Computed values

| Compound | Space group | System | Theory | Remark | Result |
|---|---|---|---|---|---|
| InGaAl2O6 | R3m | Si substituting for In, 1 in 4 | r2SCAN meta-GGA | doubtful | ΔE_sub -0.7 eV |
| PdAu intermetallic | No. 12 | neutral oxygen interstitial (O_i), 36-atom host supercell | r²SCAN+D3(BJ)-ATM | - | D(E) averaged from about 0.4 eV below to about 0.4 eV above EF 0.711 states/eV per atom |